When Sn4S6TeSe (R3m) is calculated with DFT-PBEsol, the volume is 24.8 Å³/atom.
We ran DFT (LDA) on a substitutional Sb impurity at the Te site (Sb_Te) in Ga2TeSe (P-6m2) (1 out of 8) (remark: doubtful) and found that its net spin moment of the cell is 0.000 μB and its largest spin moment on one atom is 0.000 μB.
When a neutral vacancy on the As sublattice (V_As) (site 2 of 3) in In4Al2As3Sb3 (P1) (24-atom host supercell) is calculated with DFT-PBE, the mean outward shift of the defect site's first shell of neighbours is 0.108 Å and the largest shift of a host atom is 0.707 Å.
When Ti2FeCo2Ga (Cmcm) is calculated with SevenNet-0 (machine-learned potential), the energy of formation is -0.45 eV/atom.
When a substitutional Zn impurity at the Li site (Zn_Li) (site 2 of 2) in lithium tetraselenophosphate (I-42m) (1 out of 12) is calculated with DFT-r2SCAN (remark: doubtful: it includes the strain energy of another functional's geometry), the substitution energy is 2.01 eV.
We ran HSE06@PBE on a (110) film of indium(III) antimonide (thickness of about 9 Å, with substitution of the outermost Sb by As) and found that its ionization energy is 4.96 eV.
We ran MACE-MPA-0 (machine-learned potential) on a substitutional B impurity at the C site (B_C) in Ti2CN (P4/mmm) (1 out of 8) and found that its substitution energy is 1.21 eV.
When a substitutional Pb impurity at the Ta site (Pb_Ta) in TaNb2C3 (Immm) (+2% biaxial strain in the (001) plane (cubic {110}), 1 in 5 substituted) is calculated with DFT (LDA), the substitution energy is 7.38 eV.
When W3MoGeSi7 (Pm) is calculated with DFT-r2SCAN, the density of states within about 0.4 eV of the Fermi level is 0.110 states/eV per atom.
We ran DFT-PBE on GeSiO4 (P21) and found that its lattice constant a is 5.032 Å, its lattice constant b is 8.511 Å, its lattice constant c is 5.141 Å, its density is 2.848 g/cm³, its mean distance to the nearest neighbour is 1.643 Å and its β of the conventional cell is 119.3 °.
We ran GLLB-SC on a sheet of ZrSSe (P3m1) (3 layers) and found that its hole mass (harmonic mean over directions) is 0.270 m_e.
We ran rev-vdW-DF2 on Se2S7 (P1) (remark: doubtful: it includes the strain energy of another functional's geometry) and found that its energy of mixing from Se and S in the P3221 structure is 18.84 meV/atom.
When a substitutional vanadium impurity at the Ta site in rock-salt tantalum monocarbide (1 out of 16) is calculated with DFT-PBEsol, the density of states within about 0.4 eV of the Fermi level is 0.346 states/eV per atom.
We ran DFT-PBE on face-centered cubic gold(001) surface (22.4-Å-thick slab) (remark: doubtful: it includes the strain energy of another functional's geometry) and found that its surface energy is 1.11 J/m2. Experimentally, Au (Fm-3m) has a mean surface energy of 1.4 J/m² (solid-vapor).
We ran PBE0@PBE on the (100) surface of CdZnTe2 (Pmn21) (9.0 Å film) and found that its ionization energy is 6.24 eV.
We ran DFT-PBE on a sheet of Ge4Te3Se and found that its mean distance to the nearest neighbour is 2.662 Å, its height between the outermost atoms is 3.079 Å, its lattice constant a is 8.393 Å, its lattice constant b is 8.720 Å, its mean distance from Se to its 3 nearest neighbours is 2.604 Å and its mean distance from Te to its 3 nearest neighbours is 2.844 Å.